First-principles data

Q: What does r2SCAN give for the (110) surface of Ir3Ge (space group I4/mcm) (ending in half a plane of Ir over Ir)?
A: The surface energy is 2.62 J/m2.

Q: What does r2SCAN give for hexagonal lanthanum orthophosphate(11-20) (terminated by half a layer of O over half a layer of O, half a layer of La$_2$P$_2$, half a layer of O, 2 O, half a layer of O and LaP)?
A: The surface energy is 0.66 J/m2.

Q: What does r2SCAN give for SrCa$_2$In$_2$Ge(010) (space group Cmcm, orthorhombic) (terminated by Sr over 2 Ca)?
A: The surface energy is 0.44 J/m2.

Q: What does r2SCAN give for the (010) surface of Sr6Fe(CN2)2N3 (space group P21212) (ending in half a plane of N over C, N, Sr, Sr, SrN, FeN, SrN, Sr, Sr, N, C, 2 N and C)?
A: The surface energy is 0.69 J/m2.

Task: estimate the r2SCAN result for Ti3P-type Ta$_3$Si(001) (terminated by Ta (out of TaSi) over Si (out of TaSi) and Ta).
Answer: surface energy 2.84 J/m2

Q: What does r2SCAN give for the (110) surface of La2Mo3O12 (space group C2/c) (ending in O over half a plane of O, MoO, half a plane of O and O)?
A: The surface energy is 0.46 J/m2.

Task: estimate the r2SCAN result for the (101) surface of Ti4VRh3 (space group I4/mmm) (ending in half a plane of V over Ti).
Answer: surface energy 2.62 J/m2

Q: What does r2SCAN give for the (101) surface of BaLaMn2O6 (space group P4/mmm) (ending in half a plane of BaO over MnO2)?
A: The surface energy is 1.28 J/m2.

Q: What does r2SCAN+rVV10 give for Al(OH)$_2$I·2H$_2$O(010) (space group C2/c, monoclinic) (terminated by 2 H over 2 O)?
A: The surface energy is 0.30 J/m2.

Q: What does r2SCAN give for KNaGeO$_3$(110) (space group Pna2$_1$, orthorhombic) (terminated by Na over KO)?
A: The surface energy is 0.65 J/m2.

Task: estimate the r2SCAN result for SrTa$_4$O$_{11}$(10-12) (space group P6$_3$22, hexagonal) (terminated by O over Ta$_2$O, O and 5 O).
Answer: surface energy 1.23 J/m2

Task: estimate the r2SCAN+U result for 4H-BaSrMn$_2$O$_6$(10-10) (terminated by half a layer of Ba$_2$O$_2$ over 2 O).
Answer: surface energy 0.99 J/m2

Q: What does r2SCAN+U give for the (001) surface of FeVO4 (space group Cmcm) (ending in half a plane of Fe over O)?
A: The surface energy is 0.81 J/m2.

Task: estimate the r2SCAN result for the (100) surface of NbPdSi (space group Pnma) (ending in Nb over Pd).
Answer: surface energy 2.52 J/m2

Task: estimate the r2SCAN result for NdCoC$_2$(010) (space group Cc, monoclinic) (terminated by C over NdCoC).
Answer: surface energy 1.49 J/m2

Task: estimate the r2SCAN result for the (011) surface of TaMn2B4 (space group Immm) (ending in half a plane of Ta over Mn).
Answer: surface energy 3.38 J/m2

Task: estimate the r2SCAN result for pyrite-type stannic oxide(110) (terminated by O over Sn$_2$O$_2$).
Answer: surface energy 1.69 J/m2

Q: What does r2SCAN give for the (112) surface of LaNiCuSi2 (space group P4/nmm) (ending in Ni over Si)?
A: The surface energy is 1.36 J/m2.

Q: What does r2SCAN+rVV10 give for the (010) surface of SnO (space group Pmn21) (ending in Sn over O)?
A: The surface energy is 0.19 J/m2.

Task: estimate the r2SCAN result for NiRu$_2$Ga$_3$(001) (space group Cmmm, orthorhombic) (terminated by half a layer of Ga over NiRu$_2$).
Answer: surface energy 2.29 J/m2

Task: estimate the r2SCAN result for the (001) surface of Y2ZrS5 (space group Pnma) (ending in S over 3 S).
Answer: surface energy 0.55 J/m2

Q: What does r2SCAN+rVV10 give for BaGaAlTe$_4$(110) (space group P4/nbm, tetragonal) (terminated by half a layer of Ba over Te)?
A: The surface energy is 0.45 J/m2.

Q: What does r2SCAN+rVV10 give for K$_2$SnBi(100) (space group Pbcm, orthorhombic) (terminated by K over Bi)?
A: The surface energy is 0.39 J/m2.

Q: What does r2SCAN give for Ca$_3$In$_2$P$_4$(110) (space group Pnnm, orthorhombic) (terminated by P over In, Ca and P)?
A: The surface energy is 0.74 J/m2.

Q: What does r2SCAN give for RbSb$_2$(PO$_4$)(SO$_4$)$_2$(001) (space group P-1, triclinic) (terminated by half a layer of O over S, 2 O, half a layer of O and Rb)?
A: The surface energy is 0.32 J/m2.

Q: What does r2SCAN give for Zr$_3$Fe$_2$Si$_3$(010) (space group Cmcm, orthorhombic) (terminated by 2 Zr over 2 Si)?
A: The surface energy is 1.74 J/m2.

Q: What does r2SCAN give for Pr(HF)(BF$_4$)$_2$F(001) (space group P2$_1$/m, monoclinic) (terminated by half a layer of F over F)?
A: The surface energy is 0.59 J/m2.

Task: estimate the r2SCAN+rVV10 result for In$_2$BiSb(110) (space group I-42d, tetragonal) (terminated by In$_2$BiSb over In$_2$BiSb).
Answer: surface energy 0.48 J/m2

Q: What does r2SCAN give for the (010) surface of La(H2PO2)3 (space group P-1) (ending in HO over H)?
A: The surface energy is 0.16 J/m2.

Task: estimate the r2SCAN result for CdBeO$_2$(101) (space group I-42d, tetragonal) (terminated by half a layer of O over Cd).
Answer: surface energy 1.35 J/m2

Q: What does r2SCAN give for the (001) surface of HoMnSi (space group Pnma) (ending in Ho over Si)?
A: The surface energy is 1.62 J/m2.

Q: What does r2SCAN give for the (111) surface of ZnNi(CN)$_4$ (zinc tetracyanonickelate(II)) (space group P4$_2$/mcm, tetragonal) (terminated by half a layer of Ni over ZnCN)?
A: The surface energy is 0.65 J/m2.